DFT results

formula, space group, system, functional, harmonic mean of the directional hole effective masses [m_e], strain energy Es [meV atom⁻¹], uniaxial stress (tension positive) [GPa]
triclinic Al2As3Ga4P3, P1, -3% uniaxial strain along [010], DFT-r2SCAN, 0.230, 8.052, -3.978